DFT results

At the r2SCAN level, LaGdO₃ (P3m1) shows a me* of 0.89 m_e.

According to LDA, Zn₅Se₂Te₃ (I-4m2) has a me* of 0.09 m_e.

In the lab, TiO2 (anatase, I41/amd) shows an electron mass of 1 m_e (approximate). At the GFN1-xTB (tight binding) level, alpha-PbO2-type TiO₂ (remark: doubtful) shows a me* of 4.16 m_e.

According to revTPSS, PbCa₃O₄ (C2/m) has a me* of 1.46 m_e.

According to PBE, Sn2CSiO8 (C2) (+3% biaxial strain in the (100) plane) has a me* of 0.59 m_e.

According to GFN1-xTB (tight binding), SnSi₆C₇ (R3m) (+2% biaxial strain in the (0001) plane, other dimensions held) has a me* of 0.71 m_e.

According to LDA, Rb₃Ca₂Cl₇ (I4/mmm) has a me* of 0.41 m_e.

According to r2SCAN, Sn₇GeO₈ (Cm) has a me* of 0.35 m_e.

At the GFN1-xTB (tight binding) level, MoSSe (Cm) (-3.6% biaxial strain in the (100) plane) (remark: doubtful) shows a me* of 0.79 m_e.

At the PBE level, RbKAu6S4 (Cm) shows a me* of 0.37 m_e.

Measurements on unstrained SnO2 (P42/mnm) find an electron mass of 0.3 m_e (density-of-states). According to PBE, rutile SnO₂ (P4₂/mnm) (+1.5% biaxial strain in the (001) plane) has a me* of 0.16 m_e.

At the PBE level, Ge2Sn3SiN8 (Pm) (-0.75% biaxial strain in the (100) plane) shows a me* of 0.19 m_e.

At the vdW-DF-cx level, moschelite (HgI) shows a me* of 0.19 m_e.

At the PBEsol level, Na2TaNbO6 (Pm) shows a me* of 0.46 m_e.

According to r2SCAN, Zn4Sn2SiGeN8 (P1) (-1% biaxial strain in the (001) plane) has a me* of 0.17 m_e.

At the LDA level, tetragonal PbTiO₃ (P4mm) (remark: doubtful) shows a me* of 0.71 m_e.

According to PBE, PbAs₂S₄ (Pnma) has a me* of 0.27 m_e.

According to r²SCAN+rVV10, GeS (Cmcm) has a me* of 0.25 m_e.

According to PBEsol, InGaAlN₃ (P3m1) (+0.75% biaxial strain in the (0001) plane) has a me* of 0.14 m_e.

According to WC, Ga₃PAs₂ (Imm2) has a me* of 0.05 m_e.

Experiment gives unstrained SiC (alpha, wurtzite, P63mc) an electron mass of 0.6 m_e (300 K). According to PBEsol, 10H-SiC (P3m1) (+2% uniaxial strain along [0001]) has a me* of 0.49 m_e.

At the LAK level, MgSc₂PbO₆ (Imm2) shows a me* of 0.47 m_e.

At the PBEsol level, novgorodovaite (CaCH₂O₃Cl) (-1.5% biaxial strain in the (001) plane) (remark: doubtful) shows a me* of 2.94 m_e.

At the r2SCAN level, SrGeMoO₆ (P312) shows a me* of 0.86 m_e.

According to PBE, Li₂ZrTeO₆ (R3) (-1.6% biaxial strain in the (0001) plane) has a me* of 0.81 m_e.

At the r2SCAN level, AlBN₂ (P-4m2) (-1.2% biaxial strain in the (001) plane) shows a me* of 0.40 m_e.

According to r2SCAN, Ba₂PbWO₆ (I4/m) has a me* of 0.71 m_e.

At the PBE level, Cs₂LiPb₃I₉ (P-3m1) shows a me* of 0.19 m_e.

According to PBEsol, YLuSi₂O₇ (C2) has a me* of 0.48 m_e.

At the r²SCAN+D3(BJ) level, In₄Se₃S (R3m) (-1.6% biaxial strain in the (0001) plane) shows a me* of 0.12 m_e.

According to PBE, SnHgZnTe₃ (P3m1) has a me* of 0.17 m_e.

At the GLLB-SC level, InGa₃N₄ (Amm2) (-0.5% biaxial strain in the (010) plane) shows a me* of 0.12 m_e.